First-principles data

* NiAsP in Pca21, orthorhombic, (010)-oriented surface, thickness t = 5.6 Å: r2SCAN surface energy 0.78 J/m2
* V2ClF2Br3, free-standing 2D crystal: r2SCAN (remark: doubtful) electron affinity 6.13 eV
* ordered Mg0.5Zn0.5Cl2 in C2/m, monoclinic, free-standing 2D crystal, number of layers: 2: PBE+D3(BJ) mean distance to the nearest neighbour 2.480 Å, height between the outermost atoms 8.666 Å, mean spacing of the layers 5.891 Å
* Ta2SSe3 in P3m1: LDA (remark: doubtful) density of states within about 0.4 eV of the Fermi level 0.649 states/eV per atom
* B2 AlIr, neutral iridium vacancy, Ir-rich case, periodic cell with 32 atoms: r2SCAN formation energy 1.32 eV
* LiSi2N3, thin film exposing the (110) face, thickness ≈ 9 Å, indices referred to the ordered cell, Ag substituted for the outermost Li: PBE electron affinity 2.78 eV
* TiBrCl3 in P1, triclinic: LDA volume 23.5 Å³/atom
* GaAlN2 in P3m1, neutral O interstitial, 48-atom cell, from the pure elements: PBEsol+D3 (remark: doubtful: it includes the strain energy of another functional's geometry) formation energy 1.10 eV
* LiNbO3-type lithium osmate, (11-20)-oriented surface, thickness t = 10.1 Å: PBEsol surface energy 1.41 J/m2
* WC-type vanadium(III) nitride, (11-20)-oriented surface, thickness t = 5.4 Å: WC (remark: doubtful: it includes the strain energy of another functional's geometry) surface energy 3.77 J/m2
* VTa2NbC4 in Pmm2: LDA density of states within about 0.4 eV of the Fermi level 0.430 states/eV per atom
* SnGeSi in Cm, monoclinic, (010)-oriented surface, 8.4-Å-thick slab passivated with hydrogen: PBE ionization potential 4.66 eV
* alpha-nickel sulphide in P63/mmc, hexagonal, (11-20)-oriented surface, thickness t = 3.4 Å: r2SCAN work function 5.06 eV
* Pb3S2Se in Imm2, orthorhombic, (100)-oriented surface, thickness t = 8.6 Å: PBE electron affinity 3.57 eV
* Mn-Fe-Co compound MnFeCo2 in P4mm, tetragonal, (110)-oriented surface, thickness t = 5.1 Å: LDA (remark: doubtful: it includes the strain energy of another functional's geometry) surface energy 4.07 J/m2
* Sr3CaAs2H2 in Fmmm: PBEsol volume 24.5 Å³/atom
* W2Mo, (001) film, about 14 Å thick, with Nb for the outermost W: LDA computed band gap 0.00 eV
* CrGe2Se2S in Immm, orthorhombic: LDA density of states within about 0.4 eV of the Fermi level 0.280 states/eV per atom, spin polarisation near the Fermi level 94.38 %, largest spin moment on one atom 3.958 μB
* ordered W0.5Mo0.5Si2 in Cmme, orthorhombic: PET-MAD-S 1.6 (machine-learned potential) bulk modulus 196 GPa
* LaTeF in P4/nmm, (100) surface, 8.5 Å film: HSE06 computed smallest direct gap 2.303 eV
* MnP-type palladium monosilicide, (100)-oriented surface, thickness t = 8.3 Å: revPBE density of states at the Fermi level 0.320 states/eV per atom
* Co-Cu-Al compound CoCuAl in F-43m, cubic: LDA (remark: doubtful: it includes the strain energy of another functional's geometry) formation energy 0.19 eV/atom
* PdTe (palladium monotelluride) in P42/m, tetragonal, neutral native palladium interstitial, Te-rich case, periodic cell with 32 atoms: PET-MAD-S 1.6 (machine-learned potential) formation energy 1.26 eV
* scandium indium oxide (ScIn3O6) in R32, rhombohedral: PBEsol electron effective mass 0.26 m_e